ordered In0.5Al0.5N [R3m, No. 160], +1.5% (0001) biaxial strain / PBEsol / (0001) out-of-plane strain -0.763 %
ZnO, -0.8% (0001) biaxial strain / PBEsol / (0001) out-of-plane strain 0.820 %
Zn2CaSb2 [P-3m1, No. 164], +1% (0001) biaxial strain / r2SCAN / (0001) out-of-plane strain -0.666 %
anti-NiAs-type NbN, +2% (0001) biaxial strain / PBEsol / (0001) out-of-plane strain -1.052 %
CdCl2-type CdBr2, +1.2% (0001) biaxial strain / rev-vdW-DF2 / (0001) out-of-plane strain -1.000 %
delafossite RhCuO2, -0.8% (0001) biaxial strain / r2SCAN / (0001) out-of-plane strain 0.606 %
Al2BP3 [P3m1], -0.8% biaxial strain in the (0001) plane / PBEsol / (0001) out-of-plane strain 0.368 %
B2PSb [R3m], +3% biaxial strain in the (0001) plane / PBEsol / (0001) out-of-plane strain -0.746 %
ordered Mg0.5Zn0.5O [P3m1, No. 156], -1% (0001) biaxial strain / PBEsol / (0001) out-of-plane strain 1.138 %
O3-RhNaO2, +2% (0001) biaxial strain / PBEsol / (0001) out-of-plane strain -1.752 %
Ni2Ga3 [P-3m1], +2% biaxial strain in the (0001) plane / PBEsol / (0001) out-of-plane strain -1.044 %
InNaSe2 [R-3m, No. 166], -1.2% (0001) biaxial strain / PBEsol / (0001) out-of-plane strain 0.871 %
rhombohedral TiBaO3 [R3m, No. 160], +0.5% (0001) biaxial strain / r2SCAN / (0001) out-of-plane strain -0.131 %
SiGe [P-3m1], +1% biaxial strain in the (0001) plane / r2SCAN / (0001) out-of-plane strain -0.247 %
brucite (MgH2O2), +1% (0001) biaxial strain / PBE+D3(BJ) / (0001) out-of-plane strain -0.367 %
ordered Sn0.25Si0.75 [P3m1, No. 156], -0.8% (0001) biaxial strain / r2SCAN / (0001) out-of-plane strain 0.256 %
InN, +3% (0001) biaxial strain / PBEsol / (0001) out-of-plane strain -2.502 %
TiSi2C3 [P3m1, No. 156], +0.75% (0001) biaxial strain / PBEsol / (0001) out-of-plane strain -0.331 %
MgGeN2 [P3m1, No. 156], -0.75% (0001) biaxial strain / PBEsol / (0001) out-of-plane strain 0.362 %
cadmoselite (CdSe), -2% (0001) biaxial strain / PBEsol / (0001) out-of-plane strain 1.843 %
Na3As-type Na3Sb, -1% (0001) biaxial strain / r2SCAN / (0001) out-of-plane strain 0.099 %